Simulation summary

Formula & Space group & Functional & Density of states within about 0.4 eV of the Fermi level [states/eV per atom] & Spin polarisation near the Fermi level [%] & Largest spin moment on one atom [μB] \\
\hline
intermetallic Cr2Co8In5Ga & I4/mmm, tetragonal & PBEsol & 0.903 & 21.61 & 1.416 \\